First-principles data

## C interstitial at SiO2/4H-SiC interfaces on the two polar faces, 0.7 Å into the 4H-SiC from interface 2, the C face, (000-1), of 4H-SiC against SiO2, bonded to 1 C + 3 Si at charge +2, bonded to 1 C + 1 H + 2 Si at charge -2
HISS results
remark: one site in one model; shallow levels aren't counted; the defect moves or rebonds away from this site; its depth differs with its charge
stable charge with the Fermi level at the VBM of 4H-SiC: 2 e
stable charge with the Fermi level at the CBM of 4H-SiC: -1 e